Calculated properties

When the O atom (of those within 4 Å) whose 1s level changes most at interstitial H (charge -1) in amorphous indium zinc oxide with an atomic In:Zn ratio of 5:1 is calculated with HSE06 on r2SCAN geometries (remark: such values missed their lab check; a learned potential made the glass; some sites aren't minima in HSE06; some sites include a lasting rearrangement of the glass; most sites probably have a lower form), the average absolute ¹⁷O quadrupole coupling constant C_Q for 30 sites is 3.53 MHz, the ¹⁷O C_Q magnitude (min of 30 sites) is 1.53 MHz, the maximum magnitude of the ¹⁷O quadrupolar coupling constant C_Q over 30 sites is 6.08 MHz, the standard deviation (1σ) of the magnitude of the ¹⁷O quadrupolar coupling constant C_Q over 30 sites is 1.37 MHz, the mean abs(C_Q) of ¹⁷O over 11 sites coordinated by 3 In is 4.56 MHz and the average magnitude of C_Q = e²qQ/h for ¹⁷O over the 9 sites with a bonding environment of 3 In and 1 Zn is 2.76 MHz.
When manganese in an interstitial position ($\mathrm{Mn_{i}}$) in beta-moly disilicide (each chemical potential set to the energy per atom of the pure element) is calculated with rev-vdW-DF2 with HSE06 band edges (remark: an unsure finite-size correction; a lower state may be missing; not checked against measurements), the formation energy for E$_F$ in the middle of the band gap is 4.04 eV and the equilibrium charge state for a mid-gap Fermi level is -2 e.
When iron incorporated on the aluminum sublattice (FeAl) in ordered AlSb$_{0.125}$As$_{0.875}$ (F$\bar{4}$3m, No. 216) (ordered alloy, 16e site, first shell of 3 As and 1 Sb atoms, mean neighbour distance 2.49 Å) is calculated with DD-RSH-CAM, the shortest Fe–As separation, defect charge 0 is 2.48 Å, the displacement of Fe from the lattice site in charge state 0 is 0.11 Å, the shortest Fe–As separation, defect charge -1 is 2.51 Å and the displacement of Fe from the lattice site in charge state -1 is 0.11 Å.
When Se-substituted GaAlAs$_2$ (P-4m2, 3.12% of As atoms replaced, dopant density 6.8×10²⁰ cm⁻³) (neutral dopants arranged periodically in an ordered alloy, fixed undoped r2SCAN cell, without spin-orbit interaction) is calculated with TASK on r2SCAN geometries (remark: the same calculation in HSE06 missed its lab check; the sampled k-points may miss some valleys), the conductivity effective mass of the undoped host with an equal electron concentration in jellium is 0.337 m₀ and the Drude plasma frequency of the pristine host with the same electron concentration and a uniform compensating background is 1.67 eV.
When phosphorus in an interstitial position ($\mathrm{P_{i}}$) in ruthenia (P4$_2$/mnm, No. 136) (lowest-energy site, P coordinated by 3 O, host Ru atoms relaxed off their lattice sites, P supplied by PH$_3$ releasing H$_2$) is calculated with PBEsol on rescaled r2SCAN geometries (remark: not checked against measurements; run without spin, though r2SCAN would give the crystal moments), the dissolution energy neglecting zero-point vibrations is 0.32 eV and the energy of solution corrected for zero-point vibrations using r2SCAN frequencies is 0.20 eV.
We ran scalar-relativistic ωB97M-V on a free pair of neutral lanthanum and rhenium atoms (lowest-energy electronic solution found, head-on encounter, energy as E$_{CM}$) (remark: not checked against measurements) and found that its distance of closest approach r$_0$ at E = 1000 eV is 0.762 Å and its distance of closest approach r$_0$ at E = 3000 eV is 0.563 Å.
When perovskite-type BaTiO$_3$ in which niobium replaces 1 of the titanium atoms and nitrogen replaces 1 of the oxygen atoms in 8 formula units (most stable configuration found, fully relaxed cell, monoclinic Cm, pseudocubic a ≤ b ≤ c, monodomain, constant strain, T = 0 K) is calculated with DFT-PBEsol (remark: the same calculation in r2SCAN+rVV10 missed its lab check; seems to include a switch that may be irreversible; the cell is polar, so this may be a frozen ferroelectric's response), the large-signal permittivity along b over ±1 MV/cm is 237, the polarisation response to a 1 MV/cm field along b, in the less polarisable sense is 4.91 μC cm⁻², the dielectric energy density at 1 MV/cm applied in the less easily polarised sense of the b axis is 2.30 J/cm³, the change in polarization on applying 1 MV/cm along the softer of the ±b directions is 36.81 μC cm⁻² and the stored energy density ∫E dP from 0 to 1 MV/cm along b, on the softer side of the P–E curve is 4.77 J/cm³.
We ran r2SCAN+rVV10//rev-vdW-DF2 on the surface reaction NH$_3$(ads) + F(ads) → NH$_2$(ads) + HF(ads) on Co/Si-terminated CoSi$_2$(110) (remark: the same calculation in rev-vdW-DF2 missed its lab check) and found that its activation energy relative to the separately adsorbed reactants is 1.49 eV.
When P trapped at a vacancy of Al in AuAl2 (Fm-3m) (P next to 4 Au and 6 Al, including the vacancy's formation, P taken from PH3 with release of H2, removed Al referred to the pure element) is calculated with PBEsol on rescaled r2SCAN geometries (remark: not checked against measurements), the dissolution energy neglecting zero-point vibrations is 1.13 eV and the energy of solution corrected for zero-point vibrations using r2SCAN frequencies is 0.94 eV.
When the (111) surface plane of strontium titanium trioxide (Pm$\bar{3}$m, No. 221) (cubic perovskite structure, 15.8 Å slab, relaxed in the 1×1 cell, a cut that shares one atomic plane's atoms between the two sides, with O outermost on one side and Sr and O on the other, on the side cut with Sr and O outermost, for the O atom 0.52 Å below the outermost atom) is calculated with DFT (r2SCAN) (remark: in r2SCAN the structure is unstable, or nearly so, even before it's strained; may depend on the slab's thickness), the outward relaxation relative to the bulk-terminated position is -0.29 Å, the magnitude of the lateral shift from the unrelaxed bulk position is 0.48 Å, the Bader charge is -1.28 e and the shortest O-Ti interatomic distance is 1.797 Å.
When a pair made of an oxygen interstitial and hafnium incorporated on the indium sublattice ($\mathrm{O_{i}}$–$\mathrm{Hf_{In}}$) in bixbyite diindium trioxide (charge 0, spin 1/2, on the In site with 6 O at a mean 2.19 Å, about C1 symmetry, nucleus: In with 6 O at 2.10 to 2.23 Å, 2.1 Å from the atom with the most spin) is calculated with hybrid DFT (HSE06) (remark: this charge is never the stable one), the ¹¹⁵In nuclear quadrupole coupling constant is 187 MHz, the asymmetry parameter of the electric-field-gradient (EFG) tensor is 0.34, the ∫(ρ↑ − ρ↓) dV over the atom's Voronoi cell is -0.006 electrons, the atomic s spin population ρ$_s$ (PAW sphere) is -0.003 electrons and the site-projected net spin of p character (PAW sphere) is -0.004 electrons.
We ran DD-r2SCAN on cobalt incorporated on the titanium sublattice (CoTi) in anatase titanium(IV) oxide (spin state with total moment 3 μB for defect charge 0 and 4 μB for defect charge -1, metastable form of the defect at charge 0) (remark: the same atoms are lower as another defect; a lower electronic state was found; such values missed their lab check) and found that its luminescence band width at 0 K for capture of an electron by the defect with charge 0 is 0.56 eV.
When a single Al adatom at a B step (with a triangular microfacet), with Cu in every second site of its edge, of Al(111) is calculated with RPBE (remark: the same calculation in r2SCAN+rVV10 missed its lab check on metal adatoms; the added element's arrangement is assumed), the atomic adsorption energy at the ascending step edge, relative to the free atom (negative if bound) is -2.889 eV.
When an In atom (bonded to 6 O; 3.91 Å from the defect) at an O vacancy holding two H (charge +2; as one H on metal and a hydroxyl; the missing O was bonded to 4 In; nearest metals In at 2.1 Å, In at 2.3 Å, In at 2.5 Å, In at 2.6 Å and Ga at 3.3 Å) in amorphous In-Ga-Zn-O (In:Ga:Zn = 4:1:1) is calculated with DFT (r2SCAN) (remark: such values missed their lab check, which had only other elements; a learned potential made the glass), the ¹¹⁵In NMR quadrupolar coupling parameter C_Q is -214 MHz and the EFG tensor asymmetry is 0.49.
When oxygen vacancy near the HfO$_2$/GaN(0001) interface (amorphous HfO$_2$ on GaN(0001) (Ga face), interface no. 1, 3.0 Å from the interface into the HfO$_2$, site with 3 Hf nearest neighbours) is calculated with hybrid DFT (HSE06) (remark: one site in one model; one charge is only metastable; the glass itself may hold the carrier; includes a wider rearrangement of the stack; the defect moves or rebonds away from this site; this method missed its lab check; includes rebonding), the vertical charge transition level above the GaN VBM (charge 0 → +1) is 1.91 eV and the ΔQ = (Σ m$_i$ ΔR_i²)^½ between charge states +1 and 0 is 19.0 amu^½ Å.
When a surface O atom (bonded to H and Sn, and to Ga of the adsorbate; 0.1 Å above the adsorbate-free surface's top heavy atom; one of 2 alike) beside the adsorbed product of the step O-H* + O-GaEt2* → (O)2GaEt* + C2H6 (earlier: GaEt3 binds at O-H and loses Et as C2H6) on hydroxylated rutile SnO$_2$(110), 4.7 OH_t and 4.7 OH_b per nm² (adsorption density 0.78 nm⁻²) is calculated with HSE06 ΔSCF on r2SCAN+rVV10 geometries (remark: its lab check passed, but had no case like this; the product may have lower forms), the O 1s BE (vs. E$_{vac}$ of the adsorbate-free surface, one-point calibration to experiment) is 537.38 eV and the O 1s BE shift from the substrate signal is 1.35 eV.